First-principles data

## gaseous CoH(PF3)3
ωB97M-V//ωB97X-D3(BJ) results
singlet–triplet energy difference (triplet minus singlet): 20.7 kJ/mol